* CdAuSr (Pnma, No. 62), neutral Sr-site vacancy: DFT-r2SCAN change in net spin moment caused by a single vacancy 0.00 μ_B
* Ti2CaO5 (Pmmn, No. 59): GW (G0W0 from r2SCAN) theoretical energy band gap 5.54 eV